DFT results

With r²SCAN, we obtain for tetragonal CoGa5Zr in P4/mmm a mean Bader atomic volume of zirconium of 14.5 Å^3, a mean Bader atomic volume of cobalt of 13.3 Å^3 and a mean Bader atomic volume of gallium of 16.6 Å^3.
With r2SCAN+U, we obtain for triclinic O9Pb2V3 in P1 a C44 of 31.0 GPa, a C55 of 32.2 GPa, a C66 of 31.3 GPa, a C14 of 9.4 GPa, a C15 of 4.2 GPa and a C16 of 22.4 GPa.
Calculations on hexagonal Ge3SrTa in P6_3/mmc with r²SCAN yield a plasma energy ħω_p of 3.26 eV, a √⟨v_F²⟩ of 6.10 ×10⁵ m/s, an interconnect figure of merit ρλ of 29.6 ×10⁻¹⁶ Ω m², a smallest intraband plasma frequency of 2.85 eV, a maximum plasma energy ħω_p of 3.45 eV and a resistivity–mean free path product along the best axis of 27.6 ×10⁻¹⁶ Ω m².
Calculations on triclinic Se4TeV in P-1 with r2SCAN+rVV10 yield a N(EF) with SOC of 0.23 per eV per atom.
With r2SCAN+U, we obtain for MnSn(BO3)2 in R-3 an in-plane (ab) hole effective mass of 6.6 m_e and a hole effective mass along [001] of 6.1 m_e.
With r²SCAN, we obtain for orthorhombic Ca3CoN3 in Cmcm (remark: Some of its fitted couplings may be false, so none of these values can be relied on) an avg. spin mag. moment per Co (own + induced) of 2 μ_B.
Calculations on tetragonal BaCuGe2Pd in I-4m2 with r²SCAN yield an abs(CQ) for Pd of 49.1 MHz, a highest nuclear quadrupole resonance frequency of palladium of 14.7 MHz, a Cu-site Vzz of 0.90 ×10²¹ V/m², a copper electric field gradient (EFG) asymmetry parameter of 0.00, an abs(CQ) for Cu of 4.80 MHz and a highest nuclear quadrupole resonance frequency of copper of 2.40 MHz.
With r2SCAN shifted to the HSE06 gap, we obtain for monoclinic Er3NdS6 in P2_1/m a zero-frequency electronic refractive index of 2.50, an electronic dielectric constant of 6.23, a n at 589 nm of 2.67, a long-wavelength Δn of 0.024, a double refraction for 589 nm light of 0.036 and a direct-transition absorption onset at α = 1 × 10⁴ cm⁻¹ of 2.47 eV.
Calculations on Sc6PtSe2 in P-62m with r²SCAN yield a mean Bader atomic volume of scandium of 14.2 Å^3, a mean Bader atomic volume of platinum of 37.0 Å^3 and a mean Bader atomic volume of selenium of 30.0 Å^3.
Calculations on monoclinic As2BaCs2O6 in C2/m with r²SCAN yield a conduction-band effective mass at 9° from the normal to the (001) plane of 0.71 m_e, an effective electron mass in the b direction of 0.96 m_e and a me* (9° from [100]) of 1.2 m_e.
Calculations on Sc2Ag3In3 in Pmmm with r²SCAN yield an In 5p orbital occupancy per atom of 2.5 and a DOS-weighted average of E − EF over occupied In 5p states of -2.85 eV.
Calculations on Fe2Co2Pt3 in Cmmm with r²SCAN yield a volume per atom of 13.3 Å3/atom.